DFT results

We ran DFT (r2SCAN) on a Hg-on-Al substitution in AgAlSSe in I212121 (1/8 substitution) (remark: doubtful: the moment doesn't fit the electron count, so bands are partly filled on this k-mesh) and found that its net spin moment of the cell is 0.854 μB and its largest spin moment on one atom is 0.102 μB.
When a neutral vacant P site (site 2 of 2) in ordered Sr2PCl0.5Br0.5 in P2/m (32-atom simulation cell) is calculated with DFT (r2SCAN) (remark: doubtful), the net spin moment of the cell is 0.088 μB and the largest spin moment on one atom is 0.002 μB.
We ran DFT (r2SCAN) on a neutral vacant P site in ordered In0.25Ga0.75P0.25As0.75 in Pmm2 (32-atom simulation cell) and found that its net spin moment of the cell is 1 μB and its largest spin moment on one atom is 0.115 μB.
We ran vdW-DF-cx on a W-on-Fe substitution (8-fold site) in Fe3Al2Si3 in P-1 (1/12 substitution) (remark: doubtful: the moment doesn't fit the electron count, so bands are partly filled on this k-mesh) and found that its net spin moment of the cell is 0.973 μB and its largest spin moment on one atom is 0.309 μB.
When a Ta-on-Hf substitution in YAgHfS4 in Imma (doped with 12.5% tantalum) is calculated with DFT (r2SCAN), the net spin moment of the cell is 1 μB and the largest spin moment on one atom is 0.477 μB.
When a neutral La-on-Fe antisite in La2FeAlO6 in R-3 (40-atom cell) is calculated with DFT (PBEsol) (remark: not the ground state), the net spin moment of the cell is 15 μB and the largest spin moment on one atom is 3.851 μB.
When Mn substituting for Mg (4-fold site) in Mg2Mo3O8 in P63mc (1 in 4) is calculated with B1WC, the net spin moment of the cell is 5 μB.
When a neutral Ga vacancy (next to 2 As and 2 Sb) in Ga6PAs2Sb3 in Cm (36-atom cell) is calculated with r²SCAN+rVV10 (remark: doubtful), the net spin moment of the cell is 0.000 μB and the largest spin moment on one atom is 0.000 μB.
When a Ga-on-Cd substitution in AgCuCdSiTe4 in I-4 (1/5 substitution) is calculated with r²SCAN+D4 (remark: doubtful), the net spin moment of the cell is 0.250 μB and the largest spin moment on one atom is 0.045 μB.
When a neutral vacant La site in double perovskite La2NiPtO6 (40-atom simulation cell) is calculated with DFT (r2SCAN), the net spin moment of the cell is 5 μB and the largest spin moment on one atom is 1.506 μB.
When a S-on-Br substitution in Li4CuNBr2 in Immm (1/10 substitution) is calculated with HLE16, the net spin moment of the cell is 1.001 μB and the largest spin moment on one atom is 0.163 μB.
When Cd substituting for Sb in AmSb in R-3m (1 in 14) is calculated with MS-PBEl, the net spin moment of the cell is 0.000 μB and the largest spin moment on one atom is 6.554 μB.
We ran r²SCAN+rVV10 on a Ti-on-Li substitution in LiLa2FeO6 in R-3 (1/4 substitution) (remark: not the ground state) and found that its net spin moment of the cell is 15 μB and its largest spin moment on one atom is 3.210 μB.
We ran DFT (PBEsol) on an In-on-Hg substitution (site 2 of 2) in MgHgZnS3 in P3m1 (1/8 substitution) (remark: doubtful: the moment doesn't fit the electron count, so bands are partly filled on this k-mesh) and found that its net spin moment of the cell is 0.714 μB and its largest spin moment on one atom is 0.043 μB.
We ran DFT (PBEsol) on a neutral F vacancy (site 3 of 3) in Cs3YF6 in P-1 (30-atom cell) and found that its net spin moment of the cell is 1 μB.
We ran SCAN on a Zn-on-Si substitution (site 1 of 2) in alpha-Si3N4 in P31c (1/12 substitution) and found that its net spin moment of the cell is 2 μB and its largest spin moment on one atom is 0.401 μB.
When a N-on-O substitution (site 4 of 4) in haradaite (SrVSi2O7) (1/28 substitution) is calculated with vdW-DF2, the net spin moment of the cell is 3.001 μB and the largest spin moment on one atom is 0.955 μB.
We ran DFT (r2SCAN) on a Li-on-Zn substitution (4-fold site) in Zn2TiO4 in Imma (1/8 substitution) (remark: doubtful) and found that its net spin moment of the cell is 0.942 μB.
We ran DFT (PBEsol) on a La-on-Nb substitution in B-Nb2O5 in C2/c (1/8 substitution) and found that its net spin moment of the cell is 2 μB and its largest spin moment on one atom is 0.945 μB.
When a neutral C interstitial in Cs2LiCoC6N6 in Fm-3m (32-atom simulation cell) is calculated with LDA+U, the net spin moment of the cell is 2.001 μB and the largest spin moment on one atom is 0.900 μB.
When a neutral vacant Br site in Rb4PbBr6 in R-3c (44-atom simulation cell) is calculated with DFT (LDA), the net spin moment of the cell is 1 μB and the largest spin moment on one atom is 0.828 μB.
When a neutral vacant Cl site (site 2 of 2) in ordered MnClBr0.5I0.5 in Cm (24-atom simulation cell) is calculated with mBEEF, the net spin moment of the cell is 1 μB and the largest spin moment on one atom is 4.566 μB.
When Sb substituting for Mg in MgVO3 in Cmcm (25% Sb) is calculated with SCAN+rVV10, the net spin moment of the cell is 5 μB and the largest spin moment on one atom is 1.732 μB.
When Li substituting for Si (site 1 of 2) in coesite (SiO2) in C2/c (1 in 8) is calculated with mBJ, the net spin moment of the cell is 3 μB and the largest spin moment on one atom is 0.776 μB.
When a neutral Te-on-Hg antisite in ordered Hg0.2Zn0.8S0.4Te0.6 in R3m (40-atom simulation cell) is calculated with optB86b-vdW, the net spin moment of the cell is 1.957 μB and the largest spin moment on one atom is 0.441 μB.
We ran MS-PBEl on a Cu-on-Ge substitution in scheelite-type ZrGeO4 (1/4 substitution) and found that its net spin moment of the cell is 1 μB and its largest spin moment on one atom is 0.381 μB.
We ran HSEsol on Sb substituting for W in MnWN2 in P63/mmc (1 in 8) (remark: doubtful: the cells may be in different spin or electronic states, so their differences needn't come from the stated change) and found that its net spin moment of the cell is 27.85 μB and its largest spin moment on one atom is 3.602 μB.
We ran r²SCAN-L on a neutral Si-on-Li antisite in Li2SrSiO4 in I-42m (32-atom simulation cell) and found that its net spin moment of the cell is 1 μB and its largest spin moment on one atom is 0.258 μB.
We ran DFT (PBEsol) on a neutral vacant As site in B3P2As in P3m1 (24-atom simulation cell) (remark: doubtful: the moment doesn't fit the electron count, so bands are partly filled on this k-mesh) and found that its net spin moment of the cell is 0.625 μB and its largest spin moment on one atom is 0.065 μB.
When a F-on-S substitution in ordered W0.5Mo0.5S0.5Se1.5 in R3m (1/4 substitution) is calculated with HSE06+D3(BJ) (remark: doubtful), the net spin moment of the cell is 1 μB and the largest spin moment on one atom is 0.438 μB.
When a C-on-O substitution (next to 3 Al) in MgAl2O4 in Cmcm (doped with 4.17% carbon) is calculated with BLYP, the net spin moment of the cell is 2 μB and the largest spin moment on one atom is 1.108 μB.
We ran DFT (r2SCAN) on a Pb-on-Na substitution (site 1 of 2) in Na2NiGaF7 in Imma (1/8 substitution) (remark: not the ground state) and found that its net spin moment of the cell is 7 μB and its largest spin moment on one atom is 1.587 μB.